Computed values

crystal  case  theory  remark  result
clean Si(001)-2×1, strained by +1.5% in its plane  neutral Sb atom on Si's site, 2.44 nm² cell  r2SCAN+rVV10  -  mean Sb-host bond distance (Sb in the 6th atomic layer) 2.57 Å; mean length of the Sb atom's bonds to the host (in the ninth atomic layer) 2.57 Å
clean Si(001)-(2×1) whose top two atomic layers are Ge  neutral Sb atom on Si's site, 2.36 nm² cell  r2SCAN+rVV10  includes a rearrangement of the surface  mean length of the Sb atom's bonds to the host (in the third atomic layer (under a dimer row)) 2.71 Å
α phase of the clean GaAs(001)-c(4×4) surface  neutral Sb atom on As's site, 1.28 nm² cell  r2SCAN+rVV10  -  mean Sb-host bond distance (Sb in the 6th atomic layer) 2.59 Å; mean length of the Sb atom's bonds to the host (in the eighth atomic layer) 2.59 Å